Ru3Pt5Al8 (#221) was studied in LAK, where its energy of mixing ΔE_mix (reference states: RuAl and PtAl, both in space group Pm-3m) equals -92.00 meV atom⁻¹.